Compound; Case; Method; Remark; Result
Si–Si bond rupture on H₂O attack in aqueous medium (silicon represented by the cluster Si(SiH3)2(OH)–SiH3); 1 further explicit water, in pure water, direct path with no adduct; LC-ωPBE-D3(BJ)/SMD//B3LYP-D4; this method missed its lab check; "Gibbs energy barrier at 25 °C (largest rise from the reactants or any minimum reached first) 143.9 kJ/mol; log10 of the Eyring rate per bond in s⁻¹ (25 °C, in pure water) -12.4"
aqueous-phase reaction of HF with Si(SiH3)2(OH)-SiH3 (Si cluster model) that breaks the Si-Si bond; 6 further explicit waters, etchant at 1 mol/L, associative path; PBE0-D3(BJ)/SMD//B3LYP-D4; this method missed its lab check; "Gibbs energy barrier at 25 °C (largest rise from the reactants or any minimum reached first) 98.8 kJ/mol; log10 of the Eyring rate per bond in s⁻¹ (25 °C, 1 mol/L of etchant) -4.5"
the aqueous cleavage of the Ge-Si bond of GeH2(OH)-SiH3 (a cluster model of SiGe) by HF; 3 further explicit waters, etchant at 1 mol/L, an alternative to the lowest path found, associative path; DLPNO-CCSD(T)/CBS//B3LYP-D4 plus ωB97M-V/SMD solvation; "this method missed its lab check; ωB97M-V's barriers for Ge and SiGe are far above those from measured etch rates"; Gibbs energy barrier at 25 °C (largest rise from the reactants or any minimum reached first) 175.0 kJ/mol
aqueous cleavage of the Si-O bond of Si(OH)2-O in the ring Si(OH)2O(SiH2O)4 (a cluster model of SiO2) by acid hydrolysis with H3O⁺; 3 further explicit waters, etchant at 1 mol/L, associative path; ωB97M-V/C-PCM//B3LYP-D4; "this method missed its lab check; probably too high, as the hydronium must stay beside the bond"; "Gibbs energy barrier at 25 °C (largest rise from the reactants or any minimum reached first) 94.5 kJ/mol; log10 of the Eyring rate per bond in s⁻¹ (25 °C, 1 mol/L of etchant) -3.8"
Ge–H bond scission by OH⁻(aq) in the SiGe model cluster Ge(GeH3)2(SiH3)–H; 3 further explicit waters, etchant at 1 mol/L, direct path with no adduct; PBE0-D3(BJ)/SMD//B3LYP-D4; "this method missed its lab check; ωB97M-V's barriers for Ge and SiGe are far above those from measured etch rates"; "Gibbs energy barrier at 25 °C (largest rise from the reactants or any minimum reached first) 126.5 kJ/mol; log10 of the Eyring rate per bond in s⁻¹ (25 °C, 1 mol/L of etchant) -9.4"
the aqueous cleavage of the Si-Si bond of Si(OH)3-SiH3 (a cluster model of silicon) by F⁻; no further explicit waters, etchant at 1 mol/L, associative path; DLPNO-CCSD(T)/CBS//B3LYP-D4 plus ωB97M-V/SMD solvation; "this method missed its lab check; with so few waters the separated reactants lie too high, so the etchant seems too reactive"; "Gibbs energy barrier at 25 °C (largest rise from the reactants or any minimum reached first) 20.8 kJ/mol; log10 of the Eyring rate per bond in s⁻¹ (25 °C, 1 mol/L of etchant) 9.1"
the aqueous cleavage of the Si-C bond of Si(OH)3-C≡CH (a cluster model of a low-k film, as made or after a plasma) by OH⁻; 3 further explicit waters, etchant at 1 mol/L, associative path; PBE0-D3(BJ)/SMD//B3LYP-D4; this method missed its lab check; "Gibbs energy barrier at 25 °C (largest rise from the reactants or any minimum reached first) 64.0 kJ/mol; log10 of the Eyring rate per bond in s⁻¹ (25 °C, 1 mol/L of etchant) 1.6"
aqueous oxidation of the Si-H bond of Si(NH2)3-H (a cluster model of hydrogen-rich nitride or polysilazane) by HO2⁻; 3 further explicit waters, etchant at 1 mol/L, multistep oxidation; ωB97M-V/SMD//B3LYP-D4; "this method missed its lab check; probably too high, as this functional overestimates saddles with a long O-O bond"; "Gibbs energy barrier at 25 °C (largest rise from the reactants or any minimum reached first) 69.2 kJ/mol; log10 of the Eyring rate per bond in s⁻¹ (25 °C, 1 mol/L of etchant) 0.7; log10 of the second-order Eyring rate constant per bond in L mol⁻¹ s⁻¹ (25 °C, dilute limit) 0.7"
H3O⁺-mediated Si–O bond hydrolysis in SiF3–OSiF3 (SiO2 cluster model) in aqueous solution; 3 further explicit waters, etchant at 1 mol/L, associative path; PBE0-D3(BJ)/SMD//B3LYP-D4; "this method missed its lab check; probably too high, as the hydronium must stay beside the bond"; "Gibbs energy barrier at 25 °C (largest rise from the reactants or any minimum reached first) 65.6 kJ/mol; log10 of the Eyring rate per bond in s⁻¹ (25 °C, 1 mol/L of etchant) 1.3"
aqueous oxidation of the Si-B bond of SiH2(OH)-BH3⁻ (a cluster model of boron-doped silicon) by HO2⁻; 3 further explicit waters, etchant at 1 mol/L, an alternative to the lowest path found, multistep oxidation; DLPNO-CCSD(T)/CBS//B3LYP-D4 plus ωB97M-V/SMD solvation; "this method missed its lab check; continuum solvation is poor at so high a charge"; Gibbs energy barrier at 25 °C (largest rise from the reactants or any minimum reached first) 81.6 kJ/mol
aqueous cleavage of the Si-O bond of SiF-O at a corner of the cage Si4O6, whose other corners bear H (a cluster model of SiO2) by OH⁻; 3 further explicit waters, etchant at 1 mol/L, associative path; r2SCAN-D4/SMD//B3LYP-D4; this method missed its lab check; "Gibbs energy barrier at 25 °C (largest rise from the reactants or any minimum reached first) 36.6 kJ/mol; log10 of the Eyring rate per bond in s⁻¹ (25 °C, 1 mol/L of etchant) 6.4"
splitting of the Si–N linkage of Si(OSiH3)2(OH)-NHSiH3 (a molecular model of silicon oxynitride) by a molecule of HF in aqueous media; 3 further explicit waters, etchant at 1 mol/L, associative path; r2SCAN-D4/SMD//B3LYP-D4; "this method missed its lab check; ωB97M-V's Si-N barriers are far below those from measured etch rates"; "Gibbs energy barrier at 25 °C (largest rise from the reactants or any minimum reached first) 47.9 kJ/mol; log10 of the Eyring rate per bond in s⁻¹ (25 °C, 1 mol/L of etchant) 4.4"
the aqueous cleavage of the Si-Br bond of Si(SiH3)3-Br (a cluster model of silicon after a halogen's etch) by water (helped by F⁻); 3 further explicit waters, etchant at 1 mol/L, associative path; PBE0-D3(BJ)/SMD//B3LYP-D4; "this method missed its lab check; rough, as its top isn't a saddle"; "Gibbs energy barrier at 25 °C (largest rise from the reactants or any minimum reached first) 32.9 kJ/mol; log10 of the Eyring rate per bond in s⁻¹ (25 °C, 1 mol/L of etchant) 7.0"
the aqueous cleavage of the Si-O bond of Si(OSiH3)2(NH2)-OSiH3 (a cluster model of silicon oxynitride) by acid hydrolysis with H3O⁺; 3 further explicit waters, etchant at 1 mol/L, associative path; ωB97M-V/SMD//B3LYP-D4; this method missed its lab check; "Gibbs energy barrier at 25 °C (largest rise from the reactants or any minimum reached first) 27.3 kJ/mol; log10 of the Eyring rate per bond in s⁻¹ (25 °C, 1 mol/L of etchant) 8.0; log10 of the second-order Eyring rate constant per bond in L mol⁻¹ s⁻¹ (25 °C, dilute limit) 8.0"
the aqueous cleavage of the Sn-O bond of Sn(OH)3-OSn(OH)2CH3 (a cluster model of a tin-oxo resist) by HF; 3 further explicit waters, etchant at 1 mol/L, a path on which the metal first binds the new group; ωB97M-V/C-PCM//B3LYP-D4; "this method missed its lab check; rough, as its top isn't a saddle; the metal has fewer neighbors than in many solids, so may react far more easily than its film; the metal may hold too few waters; ωB97M-V's barriers on metals are below measured ones; forms with a further bridge, which can be much lower, were left out"; "Gibbs energy barrier at 25 °C (largest rise from the reactants or any minimum reached first) 42.2 kJ/mol; log10 of the Eyring rate per bond in s⁻¹ (25 °C, 1 mol/L of etchant) 5.4"
the aqueous cleavage of the Si-Ge bond of SiH(GeH3)2-GeH3 (a cluster model of SiGe) by HF; 3 further explicit waters, etchant at 1 mol/L, an alternative to the lowest path found, direct path with no adduct; r2SCAN-D4/SMD//B3LYP-D4; "this method missed its lab check; ωB97M-V's barriers for Ge and SiGe are far above those from measured etch rates"; Gibbs energy barrier at 25 °C (largest rise from the reactants or any minimum reached first) 113.7 kJ/mol
aqueous cleavage of the Si-O bond of Si(CH3)3-OSi(OH)3 (a cluster model of a silylated oxide or low-k film) by H2O2 (keeping its O-O bond); 3 further explicit waters, etchant at 1 mol/L, associative path; ωB97M-V/C-PCM//B3LYP-D4; this method missed its lab check; "Gibbs energy barrier at 25 °C (largest rise from the reactants or any minimum reached first) 153.7 kJ/mol; log10 of the Eyring rate per bond in s⁻¹ (25 °C, 1 mol/L of etchant) -14.1"
oxidation of the Ge–Si bond in the SiGe cluster model GeH2(SiH3)-SiH3 by H2O2 in aqueous solution; 3 further explicit waters, etchant at 1 mol/L, multistep oxidation; ωB97M-V/SMD//B3LYP-D4; "this method missed its lab check; ωB97M-V's barriers for Ge and SiGe are far above those from measured etch rates"; "Gibbs energy barrier at 25 °C (largest rise from the reactants or any minimum reached first) 131.7 kJ/mol; log10 of the Eyring rate per bond in s⁻¹ (25 °C, 1 mol/L of etchant) -10.3; log10 of the second-order Eyring rate constant per bond in L mol⁻¹ s⁻¹ (25 °C, dilute limit) -10.3"
breaking of the Sn-O bond in a cluster model of SnO2, Sn(OH)3-OSn(OH)3, on reaction with HF2⁻ in the aqueous phase; no further explicit waters, etchant at 1 mol/L, a path on which the metal first binds the new group; ωB97M-V/SMD//B3LYP-D4; "this method missed its lab check; the metal has fewer neighbors than in many solids, so may react far more easily than its film; the metal may hold too few waters; with so few waters the separated reactants lie too high, so the etchant seems too reactive; ωB97M-V's barriers on metals are below measured ones; forms with a further bridge, which can be much lower, were left out"; "Gibbs energy barrier at 25 °C (largest rise from the reactants or any minimum reached first, even off the path) 110.3 kJ/mol; log10 of the Eyring rate per bond in s⁻¹ (25 °C, 1 mol/L of etchant) -6.5"
oxidation of the Ga–As bond in the GaAs cluster model Ga(OH)2(H2O)-AsH2 by H2O2 in aqueous solution; no further explicit waters, etchant at 1 mol/L, multistep oxidation; ωB97M-V/SMD//B3LYP-D4; "this method missed its lab check; B3LYP-D4 and ωB97M-V disagree, so the saddle may be misplaced; probably too high, as this functional overestimates saddles with a long O-O bond; the metal has fewer neighbors than in many solids, so may react far more easily than its film; the metal may hold too few waters; ωB97M-V's barriers on metals are below measured ones"; "Gibbs energy barrier at 25 °C (largest rise from the reactants or any minimum reached first) 125.6 kJ/mol; log10 of the Eyring rate per bond in s⁻¹ (25 °C, 1 mol/L of etchant) -9.2"
the aqueous cleavage of the W-O bond of WO2(OH)-OWO2OH (a cluster model of WO3) by OH⁻; 1 further explicit water, etchant at 1 mol/L, hydrolysis; r2SCAN-D4/SMD//B3LYP-D4; "this method missed its lab check; the metal has fewer neighbors than in many solids, so may react far more easily than its film; the metal may hold too few waters; with so few waters the separated reactants lie too high, so the etchant seems too reactive; ωB97M-V's barriers on metals are below measured ones; forms with a further bridge, which can be much lower, were left out"; "Gibbs energy barrier at 25 °C (largest rise from the reactants or any minimum reached first) 11.5 kJ/mol; log10 of the Eyring rate per bond in s⁻¹ (25 °C, 1 mol/L of etchant) 10.8"
H3PO4-promoted aqueous hydrolysis of the B–O bond in the borosilicate glass model cluster BF2–OSi(OH)3; 3 further explicit waters, etchant at 1 mol/L, associative path; LC-ωPBE-D3(BJ)/SMD//B3LYP-D4; this method missed its lab check; "Gibbs energy barrier at 25 °C (largest rise from the reactants or any minimum reached first, even off the path) 48.7 kJ/mol; log10 of the Eyring rate per bond in s⁻¹ (25 °C, 1 mol/L of etchant) 4.3"
Si-N bond breaking by HF2⁻ (aqueous, SiO_xN_y cluster model Si(NHSiH3)(OSiH3)(OH)-NHSiH3); 3 further explicit waters, etchant at 1 mol/L, associative path; ωB97M-V/C-PCM//B3LYP-D4; "this method missed its lab check; ωB97M-V's Si-N barriers are far below those from measured etch rates"; "Gibbs energy barrier at 25 °C (largest rise from the reactants or any minimum reached first) 50.3 kJ/mol; log10 of the Eyring rate per bond in s⁻¹ (25 °C, 1 mol/L of etchant) 4.0"
H3O⁺-mediated Si–O bond hydrolysis in Si(OH)2F–OSiH3 (SiO2 cluster model) in aqueous solution; 4 further explicit waters, etchant at 1 mol/L, associative path; r2SCAN-D4/SMD//B3LYP-D4; "this method missed its lab check; probably too high, as the hydronium must stay beside the bond"; "Gibbs energy barrier at 25 °C (largest rise from the reactants or any minimum reached first) 63.4 kJ/mol; log10 of the Eyring rate per bond in s⁻¹ (25 °C, 1 mol/L of etchant) 1.7"